## orthorhombic SrCa2Po3 (Immm)
r²SCAN+rVV10 results
NN Ca–Po separation: 3.24 Å
NN Sr–Po separation: 3.31 Å

## Sc10Ge6C (P-31m)
r2SCAN results
NN Sc–C separation: 2.28 Å
NN Sc–Ge separation: 2.76 Å

## Tl3ZnMn2F9 (P-3m1)
r²SCAN+U results
NN Zn–F separation: 2.05 Å
NN Mn–F separation: 2.12 Å
NN Tl–F separation: 2.95 Å

## Ba4N (P-1)
r²SCAN+rVV10 results
NN Ba–N separation: 2.54 Å
Ba–Ba nearest-neighbor distance: 3.47 Å

## orthorhombic CeThTiN4 (Cmcm)
r2SCAN results
NN Ti–N separation: 1.96 Å
NN Ce–N separation: 2.15 Å
NN Th–N separation: 2.32 Å

## CsKPbSe2 (C2/m)
r²SCAN+rVV10 results
NN Pb–Se separation: 2.69 Å
NN K–Se separation: 3.13 Å
NN Cs–Se separation: 3.56 Å

## tetragonal Tl2HgGeSe4 (I-42m)
r²SCAN+rVV10 results
NN Ge–Se separation: 2.38 Å
NN Hg–Se separation: 2.71 Å
NN Tl–Se separation: 3.31 Å

## CsRbGd2O4 (P-6m2)
r2SCAN results
NN Gd–O separation: 2.36 Å
NN Rb–O separation: 2.94 Å
NN Cs–O separation: 3.07 Å